MgZn4Se5 (space group I-4m2), on the lattice of MgZn4S5 by SCAN => calculated smallest direct gap 2.642 eV
Li2CdSiSeTe3 (space group Cm) by r2SCAN+rVV10+SOC => calculated smallest direct gap 1.481 eV